Computed values

When LiTlO (space group C2/m) is calculated with RPA@r2SCAN, the ΔE relative to Pmmn is 59.27 meV per atom.
When PtCu (space group Pm-3m) is calculated with PET-OMat-S (machine-learned potential), the ΔE relative to Pmmn is 5.89 meV per atom.
We ran SCAN on Ag3Sn (space group #194) (remark: doubtful: it includes the strain energy of another functional's geometry) and found that its ΔE relative to Pmmn is 7.78 meV per atom.
When AsCsNa2 (space group #160) is calculated with r2SCAN meta-GGA, the ΔE relative to Pmmn is 27.22 meV per atom.
When Au3Ge (space group Pm-3m) is calculated with HSE06 hybrid DFT (remark: doubtful: it includes the strain energy of another functional's geometry), the ΔE relative to Pmmn is 48.89 meV per atom.
We ran r2SCAN-L on Au2CuIn (space group I4/mmm) (remark: doubtful: it includes the strain energy of another functional's geometry) and found that its ΔE relative to Pmmn is 16.84 meV per atom.
When Cu2InSn (space group #59) (initial space group P21/m) is calculated with PET-OMat-S (machine-learned potential), the ΔE relative to Pmmn is 0.00 meV per atom.
We ran HSE12s on Au3Cu (space group Imm2) (remark: doubtful: it includes the strain energy of another functional's geometry) and found that its ΔE relative to Pmmn is 30.17 meV per atom.